First-principles data

Compound; Symmetry; Theory; Result
BaSrAl4O8; P-31m; r²SCAN; "band gap pressure coefficient 56.7 meV/GPa; calculated ∂Eg/∂(ln V) -5.83 eV; calculated slope of the minimum direct gap vs. ln(V/V0) -5.83 eV; K 103 GPa"
Ho3SbO3; C2/m; r²SCAN; "per-atom electron population of the occupied Ho(5d) states 1.5; mean energy of the filled holmium 5d states measured from the valence band edge -5.24 eV; per-atom electron population of the occupied Sb(5s) states 1.5; mean energy of the filled antimony 5s states measured from the valence band edge -9.60 eV; per-atom electron population of the occupied Sb(5p) states 4.0; mean energy of the filled antimony 5p states measured from the valence band edge -2.55 eV"
BaGaAlTe4; P4/nbm; HSE06; "calculated direct band gap 1.67 eV; calculated band gap in the presence of spin-orbit coupling 1.41 eV; calculated lowest direct bandgap including spin-orbit interaction 1.41 eV"
Sr2CaSn2; P4/mbm; r²SCAN; "elastic constant C11 65.1 GPa; elastic constant C12 19.6 GPa; elastic constant C13 21.1 GPa; elastic constant C33 51.0 GPa; elastic constant C44 27.1 GPa; elastic constant C66 36.1 GPa"
Cs8I4Br3; C2/m; r2SCAN+rVV10; "mean net atomic charge of Cs from Bader analysis 0.78 e; mean net atomic charge of I from Bader analysis -0.82 e; mean net atomic charge of Br from Bader analysis -0.86 e"
YAuSb; P3m1; r2SCAN+rVV10; "Y 4d projected DOS at the Fermi level (states/eV per Y atom) 0.81; Au 5d projected DOS at the Fermi level (states/eV per Au atom) 0.086; Sb 5s projected DOS at the Fermi level (states/eV per Sb atom) 0.011; Sb 5p projected DOS at the Fermi level (states/eV per Sb atom) 0.24"
Ni2BeSi2; P-3m1; r²SCAN; "real part of the dielectric constant at a wavelength of 633 nm 5.9; optical dielectric constant (imaginary part, 633 nm) 12"
TlZnRuCl6; P312; r2SCAN+rVV10 shifted to the HSE06 gap; "calculated absorption onset energy minus bandgap 0.00 eV; E_onset (direct absorption, α = 10/μm) 2.10 eV; optical absorption coefficient for vertical transitions at a wavelength of 589 nm 10 per μm; theoretical maximum power conversion efficiency of a 0.5 μm thick solar cell from direct absorption 19.9 %"
Zr6TaZn5; Immm; r²SCAN; "absorption cross section per particle volume (C_abs/V) for a small sphere immersed in water, 400 to 700 nm 12 μm²/μm³; absorption cross section per particle volume (C_abs/V) for a small sphere immersed in water, 700 to 1350 nm 4.6 μm²/μm³"
BaCaPtSi3; Fmmm; r²SCAN; "wavelength of the dip in reflectivity 520 nm; dip reflectance 36 %"
Ta6Mo5Sb; Immm; r²SCAN; "ħω_p 3.12 eV; Fermi-surface rms average of vF 3.67 ×10⁵ m/s; bulk resistivity × electron mean free path 20.6 ×10⁻¹⁶ Ω m²; minimum plasma energy ħω_p 2.93 eV; largest intraband plasma frequency 3.30 eV; electrical resistivity times electron mean free path (ρ·λ) for transport along the best axis 17.9 ×10⁻¹⁶ Ω m²"
La3NiRh2In2Sn; Amm2; r²SCAN; "CIELAB lightness L* 79; CIE a* 0.00; CIE b* 4; CIE 1976 a,b chroma 4"
BiInSnBr6; P-31c; r2SCAN+rVV10; "minimum bismuth–bromine bond distance d_min 2.87 Å; minimum tin–bromine bond distance d_min 2.98 Å; minimum indium–bromine bond distance d_min 3.21 Å"
Y2Pt3ZnAl4; P-4m2; r²SCAN; "Im ε_inter at ħω = 0.5 eV 87; Im ε_inter at ħω = 0.75 eV 44; Im ε_inter at ħω = 1 eV 32; Im ε_inter at ħω = 1.25 eV 22; Im ε_inter at ħω = 1.5 eV 23; Im ε_inter at ħω = 2 eV 10"
ordered LaIn1.5Al0.5; Fmmm; r²SCAN; "per-atom electron population of the occupied La(5d) states 2.2; La 5d-band center vs. EF (occupied states) -1.78 eV; per-atom electron population of the occupied La(4f) states 0.1; La 4f-band center vs. EF (occupied states) -1.38 eV; per-atom electron population of the occupied In(5s) states 1.0; In 5s-band center vs. EF (occupied states) -6.11 eV"
Mg4Sb2O9; P-1; HSE06; calculated VBM–CBM gap 4.22 eV